Calculated properties

clean diamond(001)-2×1 slab, neutral Al atom on C's site, periodic surface cell, 1.01 nm² by RPBE//r2SCAN+rVV10 (remark: r2SCAN+rVV10 missed its lab check; its electronic state is in doubt) -> layer-9-to-top-layer segregation energy, negative values favour segregation -6.06 eV, ΔE(9→3) between dimer rows, negative when favorable -2.63 eV, E(layer 6) − E(layer 9) -0.20 eV
clean 2×1 reconstruction of Si(001), using a four-dimer slab cell, neutral Pb atom on Si's site, periodic surface cell, 1.18 nm² by r2SCAN+rVV10 (remark: this method missed its lab check) -> layer-9-to-top-layer segregation energy, negative values favour segregation -1.74 eV, segregation energy from the ninth to the second atomic layer, negative if favourable -0.51 eV, ΔE(9→3) between dimer rows, negative when favorable -0.42 eV, segregation energy from the ninth to the third atomic layer (under a dimer row), negative if favourable -0.23 eV, segregation energy from layer 9 to layer 4 (between dimer rows), negative if favorable -0.29 eV, energy of the atom in the fourth layer under a dimer row relative to the ninth layer 0.09 eV
clean Si(001)-2×1, calculated in a cell of four dimers, neutral N atom on Si's site, 1.18 nm² cell by HSE06-D3(BJ)//r2SCAN+rVV10 (remark: r2SCAN+rVV10 missed its lab check; includes a rearrangement of the surface) -> layer-9-to-top-layer segregation energy, negative values favour segregation -2.25 eV, ΔE(9→3) between dimer rows, negative when favorable 0.22 eV, segregation energy from the ninth to the third atomic layer (under a dimer row), negative if favourable -1.34 eV, segregation energy from layer 9 to layer 4 (between dimer rows), negative if favorable 0.11 eV, energy of the atom in the fourth layer under a dimer row relative to the ninth layer -1.31 eV, E(layer 6) − E(layer 9) 0.14 eV
H-covered 3C-SiC(001)-2×1, neutral Al atom on Si's site, 1.52 nm² cell by RPBE//r2SCAN+rVV10 (remark: r2SCAN+rVV10 missed its lab check; a carrier lies partly on the slab's underside) -> layer-9-to-top-layer segregation energy, negative values favour segregation -0.07 eV, ΔE(9→3) between dimer rows, negative when favorable 0.11 eV, segregation energy, layer 9 → top layer, referenced to ½ H2 for the H released from that site, negative if favourable -0.28 eV